Calculated properties

Compound  Symmetry  System  Functional  Result
Be4SO3  Amm2, no. 38  +1% biaxial strain in the (001) plane  r²SCAN  lowest ω_opt(Γ) (< 0 if imaginary) 144.3 1/cm; direction-averaged optical dielectric constant 3.633; long-wavelength refractive index n_∞ averaged over polarisation directions 1.906
WCo3In2  P4/mmm, no. 123  -  PET-OMat-S (machine-learned potential)  lowest ω_opt(Γ) (< 0 if imaginary) 73.96 1/cm